Calculated properties

With PBEsol0, we obtain for Lu₆MoO₁₂ [R-3] (at the lattice parameters of Sc₆MoO₁₂) a bulk modulus of 287 GPa.